Computed values

compound  space group  system  method  remark  result
SnSi2CGe2  P3m1  -1% axial strain in the [0001] direction  r2SCAN  doubtful  mean density of states in a window of roughly ±0.4 eV centred on EF 0.087 states/eV per atom
TaNbW2S8  P1  -  vdW-DF2  doubtful: the average over energy may be far from the value at the Fermi level itself, and can even change the other way  mean density of states in a window of roughly ±0.4 eV centred on EF 0.413 states/eV per atom
BeVMn  Ama2  +0.5% biaxial strain in the (001) plane  PBEsol  -  mean density of states in a window of roughly ±0.4 eV centred on EF 0.853 states/eV per atom; strain energy per atom 0.635 meV/atom; ⟨σ∥⟩ (tension positive) 2.041 GPa
AgCu2Sb  P3m1  -  LDA  -  mean density of states in a window of roughly ±0.4 eV centred on EF 0.362 states/eV per atom
AlB7N6Sb2  Pm  -  PBEsol+D3(BJ)  -  mean density of states in a window of roughly ±0.4 eV centred on EF 0.135 states/eV per atom
WMo3N4  P63mc  (0001)-plane biaxial strain: -2%  r2SCAN  -  mean density of states in a window of roughly ±0.4 eV centred on EF 0.384 states/eV per atom; ⟨σ∥⟩ (tension positive) -13.49 GPa
MnFePtPd  P4mm  -  PBEsol  -  mean density of states in a window of roughly ±0.4 eV centred on EF 0.918 states/eV per atom; maximum local spin moment 3.635 μB
Mn2AuNiSb2  P-62m  -  SCAN  -  mean density of states in a window of roughly ±0.4 eV centred on EF 0.392 states/eV per atom; spin polarisation near the Fermi level 7.75 %; maximum local spin moment 4.195 μB
Au7Pd3Sn2Bi3  P3m1  -  r2SCAN  -  mean density of states in a window of roughly ±0.4 eV centred on EF 0.375 states/eV per atom
W2TiIrO8  Cmm2  -  PBEsol  -  mean density of states in a window of roughly ±0.4 eV centred on EF 0.355 states/eV per atom
InB2N3  C2/m  -  rev-vdW-DF2  -  mean density of states in a window of roughly ±0.4 eV centred on EF 0.077 states/eV per atom
Ta8C5  R-3m  -  r2SCAN  -  mean density of states in a window of roughly ±0.4 eV centred on EF 0.405 states/eV per atom
W4Hf3Si5  Cm  -  r2SCAN+rVV10  -  mean density of states in a window of roughly ±0.4 eV centred on EF 0.454 states/eV per atom
spinel CuV2S4  -  -  vdW-DF-cx  -  mean density of states in a window of roughly ±0.4 eV centred on EF 0.814 states/eV per atom; spin polarisation near the Fermi level 66.62 %; maximum local spin moment 1.360 μB
SnTe2  Fd-3m  -  r2SCAN  -  mean density of states in a window of roughly ±0.4 eV centred on EF 0.467 states/eV per atom
W3ReS8  P-6m2  at a pressure of 1.5 GPa  PBE+D3(BJ)  -  mean density of states in a window of roughly ±0.4 eV centred on EF 0.246 states/eV per atom